{"compound": "2H-WS2", "space_group": "P63/mmc, hexagonal", "system": "barium substitutional on tungsten (BaW)", "method": "DD-RSH-CAM", "nearest-neighbor Ba-S distance (charge state 0) [angstrom]": 2.64, "distance of the Ba atom from the lattice site, charge 0 [angstrom]": 0.76, "nearest-neighbor Ba-S distance (charge state -1) [angstrom]": 2.66, "distance of the Ba atom from the lattice site, charge -1 [angstrom]": 0.59, "nearest-neighbor Ba-S distance (charge state -2) [angstrom]": 2.75, "distance of the Ba atom from the lattice site, charge -2 [angstrom]": 0.02}